First-principles data

| formula | space group | case | method | strain normal to the (11-20) plane [%] |
|---|---|---|---|---|
| CdZnSSe | P3m1 | -1.5% biaxial strain in the (11-20) plane | r²SCAN | 1.628 |
| Sn3Ge3Si2 | P3m1 | -0.5% biaxial strain in the (11-20) plane | PBEsol | 0.333 |
| Al2PAs | R3m, no. 160 | biaxial ε_∥ = -3.6%, (11-20) plane | PBEsol | 2.708 |
| LaB2 | P6/mmm | +1.5% biaxial strain in the (11-20) plane | PBEsol | -1.719 |